{"compound": "tetragonal MnPd6In", "space_group": "P4/mmm", "method": "DFT (PBEsol)", "magnetization M [Bohr magnetons per atom]": 0.51}
{"compound": "rhombohedral Ta4Co7Ag", "space_group": "R-3m", "method": "DFT (PBEsol)", "magnetization M [Bohr magnetons per atom]": 0.07}
{"compound": "VPd5Te", "space_group": "P4/mmm", "system": "-0.75% uniaxial strain along [001]", "method": "HSE06 hybrid DFT", "magnetization M [Bohr magnetons per atom]": 0.00}
{"compound": "tetragonal CoCu3", "space_group": "P4/nmm", "method": "HISS", "magnetization M [Bohr magnetons per atom]": 0.43}
{"compound": "cubic KRbU2O6", "space_group": "Fm-3m", "system": "uniaxial strain ∥ [111]: +3%", "method": "DFT (PBEsol)", "magnetization M [Bohr magnetons per atom]": 0.20}
{"compound": "monoclinic Mn2Pd3Ni", "space_group": "C2/m", "system": "uniaxial strain ∥ [010]: -2.4%", "method": "DFT (PBEsol)", "magnetization M [Bohr magnetons per atom]": 1.50}
{"compound": "Pu3Al", "space_group": "P4mm", "system": "+3.6% biaxial strain in the (001) plane, other dimensions held", "method": "GAM", "magnetization M [Bohr magnetons per atom]": 0.00}
{"compound": "orthorhombic HfMnCoPt", "space_group": "Pmmm", "method": "PBEsol+SOC", "magnetization M [Bohr magnetons per atom]": 0.94}